{"formula": "protonolysis channel of the gas-phase TaF5 + CH3CH(CH3)OH reaction leading to Ta(CH3CH(CH3)O)F4 + HF", "xc": "transition-state theory with Eckart tunneling on ωB97M-V//ωB97X-D3(BJ)", "remark": "this method missed its lab check on rates; overstated, as the saddle lies below the reactants", "log10 of the reaction probability per collision (100 °C, high-pressure limit)": -3.4, "log10 of the reaction probability per collision (200 °C, high-pressure limit)": -4.0, "log10 of the reaction probability per collision (300 °C, high-pressure limit)": -4.3, "log10 of the reaction probability per collision (400 °C, high-pressure limit)": -4.5}
{"formula": "amorphous TiO2 with 4.1 OH/nm²", "case": "reaction [C4H9S]* + Ti(NMe2)4 → NMe2* + [C4H9S]Ti(NMe2)3 (Ti(NMe2)4 = tetrakis(dimethylamido)titanium) at a full inhibitor layer of butanethiol (bound by BuSH + OH* → C4H9S* + H2O; 2.7 per nm²), 1.46 nm² periodic slab, gas held at 10 Pa", "xc": "transition-state theory on HSE06-D3(BJ)//r2SCAN+rVV10", "remark": "not checked against measurements; no saddle was found; one patch of a glass that a learned potential made; the products lie above the transition state; with estimated vibrations", "log10 of the reaction probability per collision (250 °C)": -4.1}
{"formula": "clean tungsten (110) surface", "case": "reaction Hf(NO3)4 → HfN4O12* (with its ring open) at a full inhibitor layer of (dimethylamino)trimethylsilane (bound by SiMe3(NMe2) → SiC5H14N* + ½ H2; 2.0 per nm²), less one molecule per cell,, 1.48 nm² periodic slab, gas held at 10 Pa", "xc": "transition-state theory on optB88-vdW//r2SCAN+rVV10", "remark": "not checked against measurements; an upper limit; with estimated vibrations", "log10 of the reaction probability per collision (250 °C)": 0.0}
{"formula": "amorphous Al2O3 with 7.2 OH/nm²", "case": "reaction [C3H4F3S]* + MoO2Cl2 → Cl* + [C3H4F3S]MoO2Cl at a full inhibitor layer of CF3C2H4SH (bound by CF3C2H4SH + OH* → C3H4SF3* + H2O; 2.7 per nm²), 1.11 nm² periodic slab, gas held at 10 Pa", "xc": "transition-state theory on ωB97M-V//r2SCAN+rVV10", "remark": "not checked against measurements; no saddle was found; one patch of a glass that a learned potential made; the products lie above the transition state; the slab has a lower form; with estimated vibrations", "log10 of the reaction probability per collision (400 °C)": 0.0}
{"formula": "the gas-phase ligand exchange Ni(CH2CHCH2)2 + SiH2Cl2 → Ni(CH2CHCH2)Cl + SiH2ClCH2CHCH2", "xc": "transition-state theory with Eckart tunneling on ωB97M-V//ωB97X-D3(BJ)", "remark": "not checked against measurements", "log10 of the reaction probability per collision (100 °C, high-pressure limit)": -16.4, "log10 of the reaction probability per collision (200 °C, high-pressure limit)": -14.2, "log10 of the reaction probability per collision (300 °C, high-pressure limit)": -12.7, "log10 of the reaction probability per collision (400 °C, high-pressure limit)": -11.7}
{"formula": "addition OsO4(g) + HCHO(g) → OsO2(HCOO)(OH)(g)", "xc": "transition-state theory with Eckart tunneling on ωB97M-V//ωB97X-D3(BJ)", "remark": "not checked against measurements; may be far slower at low pressure", "log10 of the reaction probability per collision (100 °C, high-pressure limit)": -18.6, "log10 of the reaction probability per collision (200 °C, high-pressure limit)": -15.6, "log10 of the reaction probability per collision (300 °C, high-pressure limit)": -13.6, "log10 of the reaction probability per collision (400 °C, high-pressure limit)": -12.1}
{"formula": "reaction of SiH3N(CH3)2 with SiH2Cl2 to form CH3N(CH3)SiH2SiHCl2 and H2 in the gas phase", "xc": "transition-state theory with Eckart tunneling on ωB97M-V//ωB97X-D3(BJ)", "remark": "not checked against measurements", "log10 of the reaction probability per collision (100 °C, high-pressure limit)": -36.9, "log10 of the reaction probability per collision (200 °C, high-pressure limit)": -30.5, "log10 of the reaction probability per collision (300 °C, high-pressure limit)": -26.2, "log10 of the reaction probability per collision (400 °C, high-pressure limit)": -23.2}
{"formula": "homogeneous gas reaction SiH3N(CH3)2 + CH3 → SiH3N(CH2)(CH3) + CH4 (abstraction route)", "xc": "transition-state theory with Eckart tunneling on ωB97M-V//ωB97X-D3(BJ)", "log10 of the reaction probability per collision (100 °C, high-pressure limit)": -8.3, "log10 of the reaction probability per collision (200 °C, high-pressure limit)": -7.5, "log10 of the reaction probability per collision (300 °C, high-pressure limit)": -6.9, "log10 of the reaction probability per collision (400 °C, high-pressure limit)": -6.5}
{"formula": "abstraction reaction BBr3 + H → BBr2 + HBr in the gas phase", "xc": "transition-state theory with Eckart tunneling on ωB97M-V//ωB97X-D3(BJ)", "log10 of the reaction probability per collision (100 °C, high-pressure limit)": -12.5, "log10 of the reaction probability per collision (200 °C, high-pressure limit)": -10.2, "log10 of the reaction probability per collision (300 °C, high-pressure limit)": -8.7, "log10 of the reaction probability per collision (400 °C, high-pressure limit)": -7.6}
{"formula": "gas-phase silylation Pt(CH3)3Cp + Si2H6 → Pt(SiH3)(CH3)2Cp + SiH3CH3", "xc": "transition-state theory with Eckart tunneling on ωB97M-V//ωB97X-D3(BJ)", "remark": "not checked against measurements; part of the path wasn't followed, so the barrier may be higher", "log10 of the reaction probability per collision (100 °C, high-pressure limit)": -26.8, "log10 of the reaction probability per collision (200 °C, high-pressure limit)": -22.6, "log10 of the reaction probability per collision (300 °C, high-pressure limit)": -19.8, "log10 of the reaction probability per collision (400 °C, high-pressure limit)": -17.8}
{"formula": "clean molybdenum (110) surface", "case": "reaction [C4H9S]* + TaCl5 → Cl* + [C4H9S]TaCl4* at a full inhibitor layer of butanethiol (bound by BuSH → C4H9S* + ½ H2; 5.9 per nm²), less one molecule per cell,, 1.54 nm² periodic slab, gas held at 10 Pa", "xc": "transition-state theory on r2SCAN+rVV10", "remark": "not checked against measurements; from a constrained structure, not a true saddle; the top may be a constrained point on the way into the layer; with estimated vibrations", "log10 of the reaction probability per collision (400 °C)": -8.3}
{"formula": "ligand-exchange pathway from NbBr5 + AlH3 to NbHBr4 + AlH2Br in the gas phase", "xc": "transition-state theory with Eckart tunneling on ωB97M-V//ωB97X-D3(BJ)", "remark": "not checked against measurements; in ωB97M-V at 300 °C it's limited by collisions, so only an upper bound; overstated, as the saddle lies below the reactants", "log10 of the reaction probability per collision (100 °C, high-pressure limit)": 0.0, "log10 of the reaction probability per collision (200 °C, high-pressure limit)": 0.0, "log10 of the reaction probability per collision (300 °C, high-pressure limit)": 0.0, "log10 of the reaction probability per collision (400 °C, high-pressure limit)": 0.0}
{"formula": "the gas-phase oxidative addition RhCp + Si2H6 → Rh(SiH3)2Cp", "xc": "transition-state theory with Eckart tunneling on ωB97M-V//ωB97X-D3(BJ)", "remark": "this method missed its lab check on rates; in ωB97M-V at 300 °C it's limited by collisions, so only an upper bound; needs a change of spin, so may be far slower; overstated, as the saddle lies below the reactants; may be far slower at low pressure; a path in another spin may be far faster", "log10 of the reaction probability per collision (100 °C, triplet path, high-pressure limit)": 0.0, "log10 of the reaction probability per collision (200 °C, triplet path, high-pressure limit)": 0.0, "log10 of the reaction probability per collision (300 °C, triplet path, high-pressure limit)": 0.0, "log10 of the reaction probability per collision (400 °C, triplet path, high-pressure limit)": 0.0}
{"formula": "amorphous Si3N4 with surface densities of 4.3 NH2 and 4.3 NH per nm²", "case": "reaction N-H* + Hf(OiPr)4 → N-Hf(OiPr)3* + iPrOH (Hf(OiPr)4 = tetraisopropoxohafnium) at a full inhibitor layer of acetylacetone (enol) (bound by Hacac + NH2* → C5H7O2* + NH3; 3.4 per nm²), 1.16 nm² periodic slab, gas held at 10 Pa", "xc": "transition-state theory on r2SCAN+rVV10", "remark": "not checked against measurements; from a constrained structure, not a true saddle; its edge-sharing tetrahedra may be unusually reactive; one patch of a glass that a learned potential made; the slab has a lower form; with estimated vibrations", "log10 of the reaction probability per collision (250 °C)": -48.7}
{"formula": "gas-phase reaction HCl + SiH3OSiOSiH3 → SiHCl(OSiH3)2", "case": "second reactant: a molecular model of a twofold Si, which is a silylene; surface modeled: silica", "xc": "transition-state theory with Eckart tunneling on ωB97M-V//ωB97X-D3(BJ)", "remark": "not checked against measurements", "log10 of the reaction probability per collision (100 °C, high-pressure limit)": -11.5, "log10 of the reaction probability per collision (200 °C, high-pressure limit)": -9.9, "log10 of the reaction probability per collision (300 °C, high-pressure limit)": -8.9, "log10 of the reaction probability per collision (400 °C, high-pressure limit)": -8.1}
{"formula": "clean TiN(100)", "case": "reaction [C4H10O3P]* + Ru(tmm)(CO)3 → [C4H10O3P]Ru(tmm)(CO)2* + CO (Ru(tmm)(CO)3 = tricarbonyl(trimethylenemethane)ruthenium) at a full inhibitor layer of butylphosphonic acid (bound by BuPO3H2 → PC4H10O3* + ½ H2; 5.6 per nm²), 1.78 nm² periodic slab, gas held at 10 Pa", "xc": "transition-state theory on r2SCAN+rVV10", "remark": "not checked against measurements; from a constrained structure, not a true saddle; with estimated vibrations", "log10 of the reaction probability per collision (250 °C)": -92.1}